Calculations on B on Si's site next to B on Si's site in 4H-SiC (P63mc) (4H polytype, charge -1, spin 1/2, on the hexagonal site of Si and the hexagonal site of Si, about C1 symmetry, nucleus: C with 1 B at 1.66 Å and 3 Si at 1.89 to 1.92 Å, 3.17 Å from the atom with the most spin) with r²SCAN on HSE06 geometries yield a site spin magnetisation (Voronoi-cell integration) of 0.028 electrons.
Calculations on a surface Hf atom (bonded to 6 O, and to F of the adsorbate; 1.5 Å below the adsorbate-free surface's top heavy atom; one of 3 alike) beside the adsorbed product of the step O-H* + MoF6 → O-MoF5* + HF on hydroxylated monoclinic HfO2(-111), with 2.3 terminal OH and 2.3 bridging OH per nm² (coverage 0.76 per nm²) with r²SCAN ΔSCF on r²SCAN+rVV10 geometries (remark: its lab check passed, but had no case like this; the product may have lower forms; less sure for a transition metal in a compound) yield a binding energy offset of the hafnium 4f7/2 photoemission peak from the substrate's own peak of 0.34 eV, a Hf 4f7/2 initial-state shift vs. the substrate line of 0.18 eV and a ΔBE_final(Hf 4f7/2) vs. substrate peak of 0.16 eV.